Zr4N3 (space group Cmmm), on the lattice of Ti4N3 by PBEsol => phonon-limited resistivity at 300 K 13.5 μΩ cm
MgLaNi4 (space group F-43m) by r2SCAN => electron-phonon coupling constant λ 0.196, electrons' mean free path at 300 K 6.405 nm